CuHgSI (Pna2₁, No. 33) | DEVSIM, from AMSET on HSE06's bands | on-current of the n-type transistor 495 μA/μm
YAs₃S₆ (R3̄, No. 148) | DEVSIM, from AMSET on HSE06's bands | on-current of the n-type transistor 194 μA/μm
uranyl fluoride (R3̄m, No. 166), carriers: electrons, level: amset-hse06, length: 12, thickness: 3, oxide: 0.7, gates: 2, supply: 0.6, off: -8, mobility: 1.22 | a transistor's simulation (drift-diffusion, with an input set by hand) (remark: with a chosen input) | on-current of the n-type transistor 38.1 μA/μm | subthreshold swing of the n-type transistor 71 mV per decade | drain-induced barrier lowering of the n-type transistor 43 mV/V
Sc₂CI₂ (R3̄m, No. 166) | DEVSIM, from AMSET on HSE06's bands (remark: with a gap too narrow to bar tunnelling) | on-current of the n-type transistor 496 μA/μm